We ran r2SCAN meta-GGA on C2 Hf3 [R-3m, rhombohedral] and found that its bulk resistivity times mean free path along the axis where the product is largest is 22.7 ×10⁻¹⁶ Ω m².

We ran r2SCAN+rVV10 on Br6 Hg1 Rb1 Y1 [P-31c, trigonal] and found that its first-neighbor distance r(Y–Br) is 2.80 Å, its first-neighbor distance r(Hg–Br) is 2.82 Å and its first-neighbor distance r(Rb–Br) is 3.37 Å.

When Cl6 Cu2 In1 K1 [R-3, rhombohedral] is calculated with r2SCAN+rVV10, the V_zz(K) is -0.49 ×10²¹ V/m², the electric field gradient asymmetry η at the potassium nucleus is 0.00, the absolute value of eQV_zz/h at the potassium nucleus is 0.708 MHz, the frequency of the uppermost K NQR line is 0.354 MHz, the V_zz(Cu) is 10.4 ×10²¹ V/m² and the electric field gradient asymmetry η at the copper nucleus is 0.00.

We ran r2SCAN meta-GGA on Au7 Pt3 [C2/m, monoclinic] and found that its mean Bader charge on platinum atoms is -0.09 e and its mean Bader charge on gold atoms is 0.04 e.

When Fe1 Mg1 O7 P2 [P-1, triclinic] is calculated with r2SCAN+U, the Fe 3d PDOS per atom integrated over occupied states is 6.2, the centre of gravity of the occupied Fe 3d states with respect to the top of the valence band is -3.17 eV, the P 3p PDOS per atom integrated over occupied states is 1.0, the centre of gravity of the occupied P 3p states with respect to the top of the valence band is -6.90 eV, the O 2p PDOS per atom integrated over occupied states is 5.1 and the centre of gravity of the occupied O 2p states with respect to the top of the valence band is -4.54 eV.

We ran r2SCAN meta-GGA on Cu1 Si1 Ta1 [Pnma, orthorhombic] and found that its V/N is 13.8 Å3/atom.

We ran r2SCAN+rVV10 shifted to the HSE06 gap on Pm1 Pr2 Rb3 S6 [C2/m, monoclinic] and found that its index of refraction at 589 nm for light polarized perpendicular to the ab-plane is 2.18, its n (E ∥ a, λ = 589 nm) is 2.31 and its refractive index along the b axis at 589 nm is 2.31.

When KLi2PSe4 [I-42m] is calculated with r2SCAN+rVV10, the V_zz(K) is 0.089 ×10²¹ V/m², the electric field gradient asymmetry η at the potassium nucleus is 0.00, the absolute value of eQV_zz/h at the potassium nucleus is 0.130 MHz, the frequency of the uppermost K NQR line is 0.065 MHz, the V_zz(Li) is 0.129 ×10²¹ V/m² and the electric field gradient asymmetry η at the lithium nucleus is 0.00.